Simulation summary

## SnSi$_2$ [No. 74]
DFT-PBE results
E$_f$: 0.1 eV per atom

## antifluorite K$_2$Se
PET-OMat-S (machine-learned potential) results
E$_f$: -1.1 eV per atom
measured: formation enthalpy -395 kJ/mol (298 K)

## ordered Si$_{0.5}$Sn$_{0.25}$Ge$_{0.25}$ [No. 157]
DFT-PBE results
remark: doubtful: it includes the strain energy of another functional's geometry
E$_f$: 0.1 eV per atom

## ordered HgAl$_{0.5}$In$_{1.5}$Se$_4$ [No. 5]
PET-OMAD-S (machine-learned potential) results
E$_f$: -0.5 eV per atom

## PbGeBi$_2$Te$_5$ [No. 1]
PET-OMAD-S (machine-learned potential) results
E$_f$: -0.2 eV per atom

## ordered Cd$_{0.75}$Zn$_{0.125}$Hg$_{0.125}$Se [No. 1]
PW91 results
remark: doubtful: it includes the strain energy of another functional's geometry
E$_f$: -0.6 eV per atom

## IrCoSi$_2$ [No. 4]
DFT-PBE results
E$_f$: -0.6 eV per atom

## Y$_3$CdGaS$_7$ [No. 173]
PET-MAD-S 1.6 (machine-learned potential) results
E$_f$: -1.8 eV per atom